hybrid DFT (HSE06) predicts that the (010) surface of Ba₄SrAu intermetallic in P2₁/m (8.4 Å thick film) has a calculated band gap of 0.00 eV. optB88-vdW gives the (110) surface of Y₂IrIn intermetallic in P4/mmm (12.1 Å thick film) (remark: doubtful) a density of states within about 0.2 eV of the Fermi level of 0.630 states/eV per atom. DFT (PBEsol) predicts that the (112̄0) surface of Y₂HfN₃ (yttrium hafnium nitride) in P3̄m1 (10.0 Å thick film) has a density of states within about 0.2 eV of the Fermi level of 0.361 states/eV per atom. DFT (r2SCAN) predicts that Ni substituting for Fe in CoFe in P-6m2 (1 in 18) has a substitution energy of -0.55 eV.